r2SCAN predicts that the (010) surface of Rb2AgCl7 (C2/m) (13.7 Å film) has a surface energy of 0.14 J/m².
LDA predicts that the (100) surface of SrZn$_2$AlSi (I4mm, No. 107) (d$_{slab}$ = 8.5 Å) (remark: doubtful: it includes the strain energy of another functional's geometry) has a surface energy of 1.28 J/m².
PBEsol gives the (010) surface of SnSi$_6$C (Cm, No. 8) (d$_{slab}$ = 3.6 Å) a surface energy of 0.91 J/m².
r²SCAN+rVV10 predicts that the (100) surface of Al$_3$AsSb$_2$ (I-4m2, No. 119) (d$_{slab}$ = 8.5 Å) has a surface energy of 0.79 J/m².
LDA gives the (100) surface of IrIn (C2/m) (12.0 Å film) (remark: doubtful: it includes the strain energy of another functional's geometry) a surface energy of 2.00 J/m².
PET-OMat-S (machine-learned potential) predicts that the (100) surface of O'3-NaNiO2 (C2/m) (7.5 Å film) has a surface energy of 1.07 J/m².
PBEsol+SOC gives the (100) facet of CeCo₂Ge₂ (I4/mmm, tetragonal) (8.0 Å thick film) a surface energy of 1.68 J/m².
HSE06 predicts that the (10-10) surface of Mg$_3$PtGa$_3$Ge$_2$ (P-62m, No. 189) (d$_{slab}$ = 17.5 Å) (remark: doubtful: it includes the strain energy of another functional's geometry) has a surface energy of 0.81 J/m².
PBEsol predicts that the (11-20) surface of CrAlF$_6$ (R-3, No. 148) (d$_{slab}$ = 12.4 Å) has a surface energy of 0.93 J/m².
r2SCAN gives the (001) surface of TaO$_2$ (P2$_1$/c, No. 14) (d$_{slab}$ = 5.1 Å) a surface energy of 1.09 J/m².
r²SCAN+D3(BJ)-ATM gives the (110) surface of Ag$_9$Cu (C2/m, No. 12) (d$_{slab}$ = 11.2 Å) (remark: doubtful: it includes the strain energy of another functional's geometry) a surface energy of 1.33 J/m².
PBEsol gives the (010) surface of In$_2$AlN$_2$P (Imm2, No. 44) (d$_{slab}$ = 7.5 Å) a surface energy of 0.50 J/m².
LDA+SOC gives the (10-10) surface of NaLi$_2$LaP$_2$ (P-3m1, No. 164) (d$_{slab}$ = 11.1 Å) a surface energy of 1.35 J/m².
HSE06 predicts that the (111) surface of La$_2$NiGa$_6$ (Fm-3m, No. 225) (d$_{slab}$ = 10.2 Å) (remark: doubtful: it includes the strain energy of another functional's geometry) has a surface energy of 1.21 J/m².
r²SCAN+D3(BJ) gives the (010) surface of GaAl$_3$P$_2$Sb$_2$ (Cm, No. 8) (d$_{slab}$ = 6.2 Å) (remark: doubtful: it includes the strain energy of another functional's geometry) a surface energy of 0.88 J/m².
HSE06 predicts that the (11-20) surface of CaZnOS (P6$_3$mc, No. 186) (d$_{slab}$ = 9.3 Å) has a surface energy of 0.75 J/m².
PBEsol predicts that the (11-20) surface of Pt$_3$Ni (R-3m, No. 166) (d$_{slab}$ = 5.4 Å) has a surface energy of 2.41 J/m².
PET-MAD-S 1.6 (machine-learned potential) gives the (100) surface of Hf$_2$IrSi$_2$ (Immm, No. 71) (d$_{slab}$ = 3.8 Å) a surface energy of 2.60 J/m².
r2SCAN predicts that the (110) surface of Au$_5$Cu$_3$ (P4/mmm, No. 123) (d$_{slab}$ = 6.0 Å) has a surface energy of 1.24 J/m².
r2SCAN predicts that the (010) surface of Ta$_5$Pt (Cmmm, No. 65) (d$_{slab}$ = 6.7 Å) has a surface energy of 3.11 J/m².
LDA predicts that the (001) surface of CrAl$_8$ (I4/mmm, No. 139) (d$_{slab}$ = 7.8 Å) (remark: doubtful: it includes the strain energy of another functional's geometry) has a surface energy of 1.39 J/m².
PBEsol predicts that the (100) surface of K$_2$NaI$_3$ (Immm, No. 71) (d$_{slab}$ = 7.2 Å) has a surface energy of 0.21 J/m².
PET-OMat-S (machine-learned potential) gives the (11-20) surface of CaZnAsH (R-3m, No. 166) (d$_{slab}$ = 6.1 Å) a surface energy of 0.61 J/m².
PET-OMat-S (machine-learned potential) predicts that the (10-10) surface of NiCu$_5$ (P-3m1, No. 164) (d$_{slab}$ = 4.3 Å) has a surface energy of 1.75 J/m².